Formula, Space group, Case, Functional, Remark, Result
Al3InP4(010) surface, Cm, 9.8 Å film, GGA-PBEsol, -, VBM depth below vacuum 5.6 eV
PtSe2Br2, -, "neutral Se vacancy in a sheet, 20-atom cell", GGA-PBEsol, doubtful, CBM depth below vacuum 5.7 eV
stannite copper zinc germanium selenide, -, "point defect Sn_Se, 1 in 16", GGA-PBEsol, -, calculated highest occupied to lowest unoccupied eigenvalue gap 0.000 eV
Cd2HgSeTe2, I-4m2, -, PET-OMat-S (machine-learned potential), -, atomic volume 34 Å3/atom
CoGeRuTi, F-43m, "point defect V_Ru⁰, 32-atom cell", BEEF-vdW, -, density of states N(E) averaged over approximately EF ± 0.4 eV 0.550 states/eV per atom; spin polarisation in the vicinity of the Fermi level 58.36 %; total magnetization of the cell 6.002 μ_B; maximum local spin moment 0.924 μ_B
AgF6FeRb2, Fm-3m, "point defect Mg_Ag, 1 in 4", mBEEF, not the ground state; doubtful: the cell's symmetry or starting geometry may have kept it from a lower structure, calculated maximum gap around the Fermi energy 0.980 eV; calculated highest occupied to lowest unoccupied eigenvalue gap 0.000 eV
K2BaSnI6, R3, "Ca substituting for K (site 1 of 2), 1 in 6", HSE, doubtful: it includes the strain energy of another functional's geometry, ΔE_sub 0.2 eV
InK2O4Sc, P2/m, -, r²SCAN0, -, calculated maximum gap around the Fermi energy 5.628 eV; calculated highest occupied to lowest unoccupied eigenvalue gap 5.628 eV
Ga8S3Se4Te, P3m1, "point defect Pb_Ga (site 1 of 8), 1 in 24", r²SCAN+D3(BJ), -, ΔE_sub 1.6 eV
MgZrPdZn, F-43m, -, TM, -, density of states N(E) averaged over approximately EF ± 0.2 eV 0.506 states/eV per atom; Fermi velocity averaged over the Fermi surface 3.895 10⁵ m/s
AcAsOZn(101) surface, P4/nmm, 11.3 Å film, BEEF-vdW, doubtful: it includes the strain energy of another functional's geometry, surface energy σ 0.8 J m⁻²
Hf2N4NbV, Cm, "point defect v_N⁰ (next to 4 Hf, 1 Nb and 1 V), 32-atom cell, from the pure elements", r²SCAN+SOC, doubtful: it includes the strain energy of another functional's geometry, ΔEf 3.4 eV